According to r2SCAN, Mo₂Ga₂C (P6₃/mmc) has a mean linear thermal expansion (1000 K) of 8.9 ppm/K and a mean linear thermal expansion (1300 K) of 9.0 ppm/K.
According to r2SCAN, spinel ZnCr₂Se₄ (temperature: 600 K) has a frequency below which heat is carried (50%) of 48 cm-1 and a frequency below which heat is carried (90%) of 115 cm-1.
According to r2SCAN, CaAl₂Ge₂O₈ (P-3) has a rms displacement at 298 K (Ca, c) of 0.084 Å, a rms displacement at 298 K (Ca, perpendicular to c) of 0.087 Å, a rms displacement at 298 K (Al, c) of 0.079 Å, a rms displacement at 298 K (Al, perpendicular to c) of 0.073 Å, a rms displacement at 298 K (Ge, c) of 0.076 Å and a rms displacement at 298 K (Ge, perpendicular to c) of 0.071 Å.
According to r²SCAN+rVV10 and r²SCAN, ordered Sn₀.₅Ge₀.₅S (Pmn2₁) has a mean longitudinal polar phonon of 34 meV.